DFT results

Within rev-vdW-DF2, a neutral Ir-on-Y antisite in Y2Ir3Ga in R-3m (48-atom cell, from the pure elements) (remark: doubtful: it includes the strain energy of another functional's geometry) is found to have a ΔEf of 2.75 eV.
Within MS-PBEl, a neutral He interstitial in HfAuAl in P31m (27-atom cell, from the pure elements) (remark: doubtful: it includes the strain energy of another functional's geometry) is found to have a ΔEf of 2.88 eV.
Within DFT-PBEsol, a neutral ruthenium-on-zirconium antisite defect in Zr2RuGa8 in P4/mmm (vs. pure elements, 44 atoms/cell) is found to have a ΔEf of 2.90 eV.
A neutral vacancy on the silicon sublattice in HfSiC2 in Pmc2_1 (vs. pure elements, 32 atoms/cell) was studied in DFT-HSE06, where its ΔEf equals 4.97 eV.
Within PET-OMAD-S (machine-learned potential), a neutral vacancy on the niobium sublattice (next to 1 Al and 13 Nb) in Nb8Al in Fmmm (36-atom supercell, Al-rich conditions) is found to have a ΔEf of 2.54 eV.
Within AM05, a neutral vacancy on the arsenic sublattice (next to 3 Ge) in Na2BeGeAs2 in P3m1 (vs. pure elements, 54 atoms/cell) (remark: doubtful: it includes the strain energy of another functional's geometry) is found to have a ΔEf of 2.06 eV.
A neutral I vacancy in a sheet of Sc2S2BrI (36-atom cell, from the pure elements) was studied in DFT (LDA) (remark: doubtful: it includes the strain energy of another functional's geometry), where its ΔEf equals 2.82 eV.
Within r2SCAN+SOC, a neutral Tl vacancy in TlCuF3 in I4/mcm (30-atom cell, from the pure elements) (remark: doubtful: it includes the strain energy of another functional's geometry) is found to have a ΔEf of 2.51 eV.
A neutral arsenic-on-phosphorus antisite defect in Ba3Sr3As4P2 in P-62m (vs. pure elements, 36 atoms/cell) was studied in SCAN+rVV10 (remark: doubtful: it includes the strain energy of another functional's geometry), where its ΔEf equals -0.09 eV.
Within MACE-MPA-0+D3(BJ) (machine-learned potential), a neutral vacancy on the carbon sublattice (site 4 of 4) in AgC4NH3I in P-1 (vs. pure elements, 60 atoms/cell) is found to have a ΔEf of 2.36 eV.
Within DFT-PBEsol, a neutral vacancy on the germanium sublattice (5-fold site) in Ir5Ge7 in I4mm (36-atom supercell, Ge-rich conditions) is found to have a ΔEf of 2.72 eV.
A neutral Pt vacancy in HfPtGa6 in R-3m (32-atom cell, from the pure elements) was studied in DFT-PBEsol, where its ΔEf equals 1.94 eV.